D022 MoNi3 [I4/mmm] by DFT-PBE => shear modulus of elasticity 95 GPa, elastic modulus 251 GPa